Computed values

r2SCAN+rVV10 gives a free-standing (001) film of 6 cation layers cut from tetragonal (P42/nmc) ZrO2 (indexed on a 3.6 × 3.6 × 5.2 Å cell, with 2 H2O taken up on each face per 26 Å² cell) (remark: this method missed its lab check; the film left that phase as it relaxed, and what it became depends on the search) a binding energy per adsorbed H2O relative to the pristine film (negative for favorable binding) of -1.487 eV.

LDA on r2SCAN+rVV10 geometries predicts that a freestanding (011)-oriented HfO2 thin film 8 cation layers thick, cut from the ferroelectric orthorhombic Pca2_1 phase (polar axis c, 1×2 cell, with 3 × (F⁻ added on the positive face and O replaced by F on the negative face) per 74 Å² cell) (remark: not checked against measurements; includes the effect of the field from its faces' net charge; it may have no barrier to the lower form; rough, as the bare film leaves this phase; only metastable) has a ΔE per added surface charge pair vs. the bare slab (HF consumed, H2O released, ΔE < 0 is favorable) of -2.272 eV.

one-shot HSE06 on r2SCAN+rVV10 orbitals and geometries predicts that a freestanding (011)-oriented Hf0.5Zr0.5O2 thin film 8 cation layers thick, cut from the ferroelectric orthorhombic Pca2_1 phase (polar axis c, Hf and Zr in alternate planes, with 3 HF taken up on each face per 37 Å² cell) (remark: not checked against measurements; includes the effect of the field from its faces' net charge; rough, as the bare film leaves this phase) has a binding energy per adsorbed HF relative to the pristine film (negative for favorable binding) of -1.529 eV.